Compound & Symmetry & Case & Method & Result & experimental value \\
\hline
UK$_3$O$_2$F$_5$ & I4$_1$/a, #88 & - & r²SCAN & density 4.26 g/cm³; energy above competing phases -11 meV/atom; cohesive energy 4.96 eV/atom & density = 4.263 g/cm³ (tetragonal, single crystal, given as specific gravity) \\
NiK$_2$Sb$_2$ & Cmmm, #65 & - & r²SCAN & density 4.19 g/cm³; cohesive energy 2.62 eV/atom; states at Fermi level 0.522 per eV per atom & - \\
NdLiS$_2$ & P4/nmm, #129 & - & r²SCAN & density 3.78 g/cm³; energy above competing phases 128 meV/atom & - \\
U$_5$Si$_3$O & P6$_3$/mcm, #193 & - & r²SCAN & density 11.87 g/cm³; cohesive energy 5.76 eV/atom; states at Fermi level 0.96 per eV per atom & - \\
Zn$_2$I$_3$Br & C2, #5 & - & r²SCAN+rVV10 & density 4.75 g/cm³; energy above competing phases 7 meV/atom; cohesive energy 2.29 eV/atom & - \\
NaSi2O4(OH) & P21 & - & r²SCAN+rVV10 & density 2.41 g/cm³; energy above competing phases 22 meV/atom; cohesive energy 5.60 eV/atom & - \\
Ti$_2$Al$_2$O$_7$ & C2/m, #12 & - & r²SCAN & density 3.79 g/cm³; energy above competing phases 25 meV/atom; cohesive energy 6.61 eV/atom & - \\
Re$_2$W$_3$B$_2$ & C2/c, #15 & spin polarisation off & r²SCAN & density 17.76 g/cm³; cohesive energy 7.51 eV/atom; states at Fermi level 0.42 per eV per atom & - \\
Bi$_6$Ca$_3$Te$_2$Cl$_8$ & R$\bar{3}$m, #166 & - & r²SCAN+rVV10 & density 5.28 g/cm³; energy above competing phases 65 meV/atom; cohesive energy 3.46 eV/atom & - \\
ReB2-type WB$_2$ & P6$_3$/mmc, #194 & spin polarisation off & PBE & density 11.83 g/cm³; cohesive energy 7.33 eV/atom; states at Fermi level 0.11 per eV per atom & WB2 (hexagonal): density = 12.75 g/cm³ \\
RhZnF$_7$ & Imma, #74 & - & PBE & density 3.23 g/cm³; energy above competing phases -15 meV/atom; cohesive energy 3.36 eV/atom & - \\
VScSi & Pnma, #62 & - & PBE & density 4.15 g/cm³; energy above competing phases 65 meV/atom; cohesive energy 5.27 eV/atom; states at Fermi level 1.09 per eV per atom & - \\
CrTiO4 & I41md & - & r²SCAN & density 4.58 g/cm³; energy above competing phases 56 meV/atom; cohesive energy 5.96 eV/atom; states at Fermi level 0.12 per eV per atom & - \\
ScYGe & I4/mmm, #139 & - & r²SCAN & density 4.92 g/cm³; energy above competing phases -31 meV/atom; cohesive energy 4.86 eV/atom; states at Fermi level 0.53 per eV per atom & - \\
EuSO$_4$ & Cmcm, #63 & - & r²SCAN+rVV10 & density 4.84 g/cm³; energy above competing phases 21 meV/atom; cohesive energy 5.21 eV/atom & EuSO4 (BaSO4 type, Pnma): density = 5.409 g/cm³ (X-ray diffraction) \\
Mo$_2$LiF$_7$ & C2/m, #12 & - & r²SCAN+U & density 4.13 g/cm³; energy above competing phases 67 meV/atom & - \\